Simulation summary

compound, space group, method, remark, ΔH_mix relative to Au4N3Cl3 (C2) and Au4N3Br3 (C2) [meV atom⁻¹]
Au4N3BrCl2, C2, PBE+D3(BJ), doubtful: it includes the strain energy of another functional's geometry, -8.430